Crystal  Symmetry  Case  Functional  Remark  Result
gallium zinc oxide (amorphous, 1 Ga per 5 Zn)  -  O atom (neighbours Zn at 1.93 Å (which has 3 O), Zn at 1.97 Å (4 O), Zn at 2.01 Å (4 O), Zn at 2.02 Å (4 O); 2.79 Å from the defect) at an O vacancy (charge 0; the missing O was bonded to 5 Zn; nearest metals Zn at 1.9 Å, Zn at 2.0 Å, Zn at 2.1 Å, Zn at 2.4 Å and Zn at 2.6 Å)  r2SCAN ΔSCF  not checked against measurements; a learned potential made the glass  core-electron binding energy shift ΔCEBE of O 1s from the O mean in the defect-free film -0.02 eV
amorphous In-Ga-Zn-O (In:Ga:Zn = 10:1:1)  -  O atom (bonded to 2 In and 1 Ga at 1.84 to 2.12 Å), undefected host, quenched structure no. 5  r2SCAN with semicore states  such values missed their lab check; a learned potential made the glass  oxygen-17 quadrupolar coupling C_Q 5.33 MHz
Ti-substituted Pca2₁ HfO2, 6.25% of cation sites  -  (111) film with εxx = εyy = -2% in the film plane, one Hf30Ti2O64 SQS supercell, homogeneous reversal, former spacer layers carrying the polarization afterwards and former polar layers acting as spacers  PBEsol  the same calculation in r2SCAN+rVV10 missed its lab check; real films switch at far lower fields  intrinsic coercive field from the maximum slope of the switching path, forward 13.2 MV/cm; intrinsic Ec from the steepest slope of the path (backward) 11.2 MV/cm
amorphous In-Ga-Zn oxide (In:Ga:Zn = 1:1:4)  -  O atom (bonded to 1 In and 3 Zn; 3.17 Å from the defect) at an O vacancy with one H 3.8 Å away (charge -1; as H on metal; the missing O was bonded to 1 In, 1 Ga and 2 Zn; the metals nearest to the vacant site are Zn at 1.6 Å, In at 1.6 Å, Zn at 2.1 Å, Zn at 2.4 Å and Ga at 2.9 Å)  LAK on r2SCAN geometries  such values missed their lab check; a learned potential made the glass; it may ionize in a larger cell; metals trap two of the electrons, and in HSE06 such forms are almost never as stable as charge +1  oxygen-17 quadrupolar coupling C_Q 2.84 MHz
rock-salt GaN co-doped with 8.33 at.% Li and 8.33 at.% Ta (cation basis)  -  fully relaxed Ga40Li4Ta4N48 supercell, one special quasi-random structure  HSE06 on r2SCAN+rVV10 geometries  this method missed its lab check  theoretical electronic band gap (counting any defect levels) 2.77 eV
Si(100)-(2×1):F with one F on each dimer atom  -  etch step (*Si)2(*SiF)SiF + F(g) → (*Si)(*SiF)SiF2 + *Si• (F• breaking the Si-Si back bond; biaxially strained by -2%), 1.14 nm² surface cell  r2SCAN+rVV10  not checked against measurements; its electronic state is in doubt  E(product) − E(separated reactants) -3.74 eV; reaction energy relative to the separated reactants, at the most favorable site found -3.76 eV
theta-Al2O3  C2/m  N on O's site next to a vacancy of Al, charge -2, spin 1, on the Al site with 4 O at a mean 1.77 Å and the O site with 3 Al at a mean 1.83 Å, about Cs symmetry, nucleus: N with 2 Al at 1.93 Å, part of the defect and with the most spin  r2SCAN on HSE06 geometries  -  ¹⁴N nuclear quadrupole coupling constant -6.30 MHz; spin-up minus spin-down electron count in the atom's Voronoi cell 1.733 electrons
indium zinc oxide (amorphous, 1 In per 3 Zn)  -  Zn atom (neighbours O at 1.89, 1.95, 1.97 and 2.00 Å; nearest metal Zn at 2.77 Å), undefected host, quenched structure no. 5  r2SCAN ΔSCF  not checked against measurements; a learned potential made the glass  core-electron binding energy shift ΔCEBE of Zn 2p from the Zn mean in the defect-free film -0.04 eV
Al_1 on Pd(100)  -  -  transition-state theory on r2SCAN+rVV10 with PBEsol's prefactor  this method missed its lab check on barriers; the slab's magnetism may be an artefact  per-path rate constant for hopping in the lowest-barrier direction at 25 °C 4.2e-08 s⁻¹; per-path rate constant for hopping in the lowest-barrier direction at 100 °C 0.00050 s⁻¹; per-path rate constant for hopping in the lowest-barrier direction at 250 °C 22 s⁻¹; per-path rate constant for hopping in the lowest-barrier direction at 400 °C 8500 s⁻¹
the reaction Ru(PhEt)(chd)* → Ru(PhEt)* + chd* on Ru(10-15) precovered with 5.9 NH per nm²  -  1.69 nm² cell, PhEt: ethylbenzene, chd: 1,3-cyclohexadiene  RPBE//rev-vdW-DF2  a bond is so stretched that an adsorbate may be little more than its pieces; the layer rearranges into a higher form than its reference, and a lower one may exist; an adsorbate's ring lies on the surface, and has nearly left its metal; it may split as it lands; the search may have missed a lower arrangement of the layer; no saddle, as the path falls straight to the products; the reactant is unbound in this method, so this means little; the top lies below the separated reactants or products  activation energy along the proposed path, from the adsorbed reactant -0.20 eV
Mg-doped BAs (F-43m, 3.12% of B sites substituted, 1.1×10²¹ cm⁻³)  -  periodically doped with neutral impurities, r2SCAN cell parameters from before doping, excluding SOC  LAK on r2SCAN geometries  not checked against measurements  shift of the lowest VBM sublevel (doped − undoped) -0.901 eV; weight of the lowest split VBM level in the spectral function 18 %; doping-induced shift of the second-lowest VBM-derived level 0.271 eV; spectral weight of the second-lowest sublevel of the split valence band edge 79 %
monoclinic hafnium oxide  P2_1/c  Sr–W defect pair (Sr_Hf–W_Hf), charge +1, spin 1/2, about C1 symmetry, nucleus: Hf with 7 O at 2.01 to 2.49 Å, 2.03 Å from the atom with the most spin  HSE06  this charge is never the stable one; the isotropic part lacks core polarization  A_iso(¹⁷⁷Hf) -23.3 MHz; ¹⁷⁷Hf anisotropic hyperfine parameter b (A∥ = a + 2b) -0.90 MHz
the reaction Al(C2H5)3F* → Al(C2H5)2F* + C2H5* on Al/Ru-terminated RuAl(110)  -  -  rev-vdW-DF2  this method missed its lab check; a bond is so stretched that an adsorbate may be little more than its pieces  activation energy from the adsorbed reactant 0.04 eV
formation of cyclo[CCCHCHCH]* and H* from cyclo[CCHCHCHCH]* on the Sc/Si-terminated ScSi(010) slab (bulk axes c < a < b)  -  -  RPBE//rev-vdW-DF2  not checked against measurements  surface reaction energy ΔE, each adsorbate in its own cell 0.40 eV
hexagonal germanium dioxide  -  Si–Y defect pair (Si_Ge–Y_Ge), charge -1, C1 symmetry, local vibrational mode: the 5th highest of 7, in a phonon gap  r²SCAN  the structure may be metastable in r2SCAN  fraction of the mode's kinetic energy on one O atom 1.58 Å from the defect Si atom 0.23; proportion of the vibrational mode's kinetic energy carried by an O neighbour 1.64 Å away from the Si of the defect (greater share of 2 such neighbours) 0.22; fraction of the mode's kinetic energy on one O atom 1.65 Å from the defect Si atom 0.17; kinetic energy distribution (KED) fraction for the Si atom in the defect 0.15; fraction of the mode's kinetic energy on an O atom 1.64 Å from the defect's Si (smaller fraction of 2 such atoms) 0.08; fractional contribution to the mode kinetic energy from an Y atom in the neighbourhood of the defect 0.02
interstitial H near the interface of pseudomorphic Ge on Si(001)  -  6.8 Å into Si from interface 1, 2 Si bonds at q = +1, 1 Si bonds at q = -1  HSE06  one site in one model; one charge is only metastable; this method missed its lab check  vertical charge transition level above the Ge VBM (charge 0 → +1) -0.08 eV; ionic relaxation energy in charge state +1 after a vertical transition from charge state 0 0.05 eV; ΔQ (+1/0) 0.8 amu^½ Å
atomic I adsorbed on Al-terminated θ-CuAl2(001) precovered with 6.8 I per nm²  -  1.46 nm² cell  optB88-vdW//rev-vdW-DF2  the same calculation in rev-vdW-DF2 missed its lab check on clean surfaces; the surface itself rearranges  ΔE_ads (negative for stable adsorption) -1.59 eV; coverage-induced change in adsorption energy from the clean surface (positive if weaker) 1.24 eV
pristine Co(0001)  -  surface Co atom (bonded to 9 Co, and to O of the adsorbate; 0.1 Å above the adsorbate-free surface's top heavy atom; one of 2 alike) beside the adsorbed product of the step H2O → OH* + H* (H2O dissociates at a bond to H), 1.19 nm⁻² coverage  r2SCAN on r2SCAN+rVV10 geometries  the product may have lower forms  Bader atomic charge q(Co) in the electronic ground state 0.20 e; Q_Bader of Co (final state, incl. core-hole charge) 0.06 e; spin magnetic moment localised on the cobalt site in the ground state (GS) 1.92 Bohr magnetons; Co local spin moment in the core-ionized state 0.60 Bohr magnetons
HZO (HfZrO4)  Pc  N–W defect pair (N_O–W_Hf), polar orthorhombic phase, Hf and Zr in alternate (001) planes, charge -1, spin 1, on the O site with 2 Hf and 2 Zr at a mean 2.19 Å, about C1 symmetry  r2SCAN on HSE06 geometries  -  total spin population on the Hf atoms 0.04 electrons; total spin population on the N atoms 0.07 electrons; total spin population on the O atoms 0.34 electrons; total spin population on the W atoms 1.44 electrons; total spin population on the Zr atoms 0.10 electrons
isolated Cu atom adsorbed on the basal plane of single-layer 1T-HfSe2  -  -  transition-state theory on HSE06//r2SCAN+rVV10 with r2SCAN+rVV10's prefactor  the same calculation in r2SCAN+rVV10 missed its lab check on barriers; the program warned about an electronic state; may depend on the cell and k-mesh  per-path rate constant for hopping in the lowest-barrier direction at 25 °C 84000 s⁻¹; per-path rate constant for hopping in the lowest-barrier direction at 100 °C 2.8e+06 s⁻¹; per-path rate constant for hopping in the lowest-barrier direction at 250 °C 1.5e+08 s⁻¹; per-path rate constant for hopping in the lowest-barrier direction at 400 °C 1.4e+09 s⁻¹
Ga3AlP4  P-43m  Ce on Ga's site, an ordered alloy, with the pure elements as reservoirs  HSE06  a hybrid suits this metal reservoir poorly; not checked against measurements  defect formation energy at mid-gap -0.25 eV; stable charge state q at midgap EF 0.00 e; formation energy at the VBM for charge state 0 -0.25 eV
In2O3 (amorphous)  -  O atom (bonded to 4 In; 3.85 Å from the defect) at interstitial H (charge +1; as a hydroxyl; nearest metals In at 2.4 Å, In at 2.7 Å, In at 2.8 Å, In at 2.9 Å and In at 3.7 Å)  r²SCAN  such values missed their lab check; a learned potential made the glass  oxygen-17 quadrupolar coupling C_Q 3.21 MHz; electric field gradient asymmetry parameter 0.16
Ta2C  P-3m1  O trapped at a vacancy of Ta, O next to 5 Ta and 1 C, host C displaced off the lattice sites  r²SCAN  -  lowest of the three local vibrational mode energies of O (host atoms fixed) 54 meV; intermediate ħω of the three localized O modes in a rigid host lattice 55 meV; energy of the highest of the three local vibrational modes of O in a frozen host lattice 57 meV
wurtzite ZnO  P63mc  In on Zn's site next to interstitial H, net spin 1 μB at charge +1 and 0 μB at charge 0, in a metastable form at charge +1  HSE06 + one-dimensional multiphonon theory  one charge is never the lowest (negative U); the pair isn't bound at some charges; other routes probably dominate; depends on where the coupling is taken; such values missed their lab check badly, and real capture can be far faster  direct multiphonon hole capture cross-section at 300 K, charge state 0 1.3e-17 cm²; direct multiphonon hole capture cross-section at 150 K, charge state 0 1.3e-17 cm²; direct multiphonon hole capture cross-section at 450 K, charge state 0 1.5e-17 cm²; hole trapping coefficient at 300 K via direct multiphonon emission, trap charge state 0 prior to capture 1.2e-10 cm³/s; activation energy of the hole capture cross section near 300 K for charge state 0 0.01 eV